Calculated properties

Cu5Sn2Te7 in C2, r2SCAN structure, axes b < c < a by r2SCAN + spin-orbit coupling + Boltzmann transport with a constant mean free path (remark: the same calculation in r2SCAN missed its lab check; without dispersion, so weakly bound layers or chains may lie too far apart) → orientationally averaged weak-field ordinary Hall coefficient at 295 K 20.2 ×10⁻¹⁰ m³/C